Computed values

[DFT (r2SCAN)] NdMgSn [I4/mmm]: plasma frequency = 2.85 eV, rms Fermi velocity = 4.58 ×10⁵ m/s, resistivity times mean free path = 29.3 ×10⁻¹⁶ Ω m², lowest plasma frequency = 2.06 eV, highest plasma frequency = 3.17 eV, resistivity times mean free path along best axis = 24.5 ×10⁻¹⁶ Ω m²
[DFT (r2SCAN)] Sr2Pd5As3 [Ibam]: plasma frequency = 2.40 eV, rms Fermi velocity = 2.71 ×10⁵ m/s, resistivity times mean free path = 25.1 ×10⁻¹⁶ Ω m², lowest plasma frequency = 1.75 eV, highest plasma frequency = 3.03 eV, resistivity times mean free path along best axis = 16.7 ×10⁻¹⁶ Ω m²
[DFT (r2SCAN)] Rh2Pd3Pt2 [C2/m]: plasma frequency = 5.24 eV, rms Fermi velocity = 3.89 ×10⁵ m/s, resistivity times mean free path = 8.58 ×10⁻¹⁶ Ω m², lowest plasma frequency = 4.82 eV, highest plasma frequency = 5.56 eV, resistivity times mean free path along best axis = 7.55 ×10⁻¹⁶ Ω m²
[DFT (r2SCAN)] Ti2VSbN [Cmcm]: plasma frequency = 1.92 eV, rms Fermi velocity = 1.95 ×10⁵ m/s, resistivity times mean free path = 28.0 ×10⁻¹⁶ Ω m², lowest plasma frequency = 1.50 eV, highest plasma frequency = 2.19 eV, resistivity times mean free path along best axis = 21.8 ×10⁻¹⁶ Ω m²
[DFT (r2SCAN)] SrAu6Ge3 [R3]: plasma frequency = 3.62 eV, rms Fermi velocity = 5.03 ×10⁵ m/s, resistivity times mean free path = 20.1 ×10⁻¹⁶ Ω m², lowest plasma frequency = 3.49 eV, highest plasma frequency = 3.86 eV, resistivity times mean free path along best axis = 18.7 ×10⁻¹⁶ Ω m²
[DFT (r2SCAN)] Ti4Mo3Ga [Pmmm]: plasma frequency = 4.60 eV, rms Fermi velocity = 3.73 ×10⁵ m/s, resistivity times mean free path = 9.55 ×10⁻¹⁶ Ω m², lowest plasma frequency = 2.89 eV, highest plasma frequency = 6.44 eV, resistivity times mean free path along best axis = 5.06 ×10⁻¹⁶ Ω m²
[DFT (r2SCAN)] TaPd9Zn2 [P4/mmm]: plasma frequency = 3.85 eV, rms Fermi velocity = 3.65 ×10⁵ m/s, resistivity times mean free path = 14.3 ×10⁻¹⁶ Ω m², lowest plasma frequency = 2.65 eV, highest plasma frequency = 4.33 eV, resistivity times mean free path along best axis = 12.1 ×10⁻¹⁶ Ω m²
[DFT (r2SCAN)] Sc3Fe2Si4 [C2/m]: plasma frequency = 1.60 eV, rms Fermi velocity = 1.95 ×10⁵ m/s, resistivity times mean free path = 41.1 ×10⁻¹⁶ Ω m², lowest plasma frequency = 1.27 eV, highest plasma frequency = 1.92 eV, resistivity times mean free path along best axis = 31.0 ×10⁻¹⁶ Ω m²